{"formula": "gaseous YI2", "case": "name: yttrium diiodide", "xc": "PBE0-D3(BJ)//ωB97X-D3(BJ)", "remark": "not checked against measurements", "vertical ionization energy [eV]": 6.50, "adiabatic ionization energy [eV]": 6.42, "adiabatic electron affinity [eV]": 1.58}
{"formula": "gaseous Mo(OEt)", "case": "name: ethoxomolybdenum", "xc": "CCSD(T)//ωB97X-D3(BJ)", "remark": "not checked against measurements", "vertical ionization energy [eV]": 7.32, "adiabatic ionization energy [eV]": 6.99, "vertical electron affinity [eV]": 0.74, "adiabatic electron affinity [eV]": 0.81, "anion vertical detachment energy [eV]": 0.83}
{"formula": "gaseous MoOCl2", "case": "name: dichlorooxomolybdenum", "xc": "B2GP-PLYP-D3(BJ)//ωB97X-D3(BJ)", "remark": "not checked against measurements", "vertical ionization energy [eV]": 9.29, "adiabatic ionization energy [eV]": 9.02, "vertical electron affinity [eV]": 1.95, "adiabatic electron affinity [eV]": 2.07, "anion vertical detachment energy [eV]": 2.12}
{"formula": "gaseous Ga(NMe2)3", "case": "name: tris(dimethylamido)gallium", "xc": "r2SCAN-D4//ωB97X-D3(BJ)", "remark": "this method's mean absolute error is over its lab check's limit", "vertical ionization energy [eV]": 6.96}